Simulation summary

reaction AlH(Cp)* → AlH* + (Cp)* on Al/Cu-terminated η2-CuAl(001) (axes b < c < a) by rev-vdW-DF2 -> stretched Al-C bond length in the TS geometry (bond breaking) 2.55 Å, absolute value of the transition-state imaginary frequency, frozen slab 40 cm⁻¹, net Bader charge of the adsorbate at the transition state -0.75 e, ZPE correction to the forward barrier -0.04 eV